We ran r2SCAN on the (110) surface of orthorhombic MgSiN2 in Pna21 (remark: may be polar) and found that its surface energy is 2.43 J/m2.
We ran r2SCAN on the (001) surface of LiCu8Al27As18Se18 in P-4m2 and found that its surface energy is 0.52 J/m2.
When the (101) surface of Gd3B2N4 in Immm is calculated with r2SCAN, the surface energy is 1.62 J/m2.
When a (20-1)-oriented surface of F11N5Sb2 in C2/c is calculated with r2SCAN+rVV10, the surface energy is 0.14 J/m2.
We ran r2SCAN on the (112) surface of BiScO4 in I41md (remark: may be polar) and found that its surface energy is 1.26 J/m2.
We ran r2SCAN on a (21-30)-oriented surface of BSn3Zr5 in P63/mcm and found that its surface energy is 1.56 J/m2.
When a (210)-oriented surface of B20 cobalt monosilicide in P213 (spin-paired calculation) is calculated with PBEsol, the surface energy is 2.49 J/m2.
We ran r2SCAN on a (114)-oriented surface of Hf3Rh4Si4 in Immm and found that its surface energy is 2.18 J/m2.
When a (010)-oriented surface of AlMn6Si in C2/m is calculated with r2SCAN, the surface energy is 1.86 J/m2.
When a (111)-oriented surface of SiC6As2H18Cl4 in P21/c is calculated with r2SCAN+rVV10, the surface energy is 0.14 J/m2.
We ran r2SCAN+rVV10 on a (001)-oriented surface of Au3Zr in Pmmn and found that its surface energy is 1.67 J/m2.
When a (0001)-oriented surface of Ir3Si2 in P-3m1 is calculated with r2SCAN, the surface energy is 2.21 J/m2.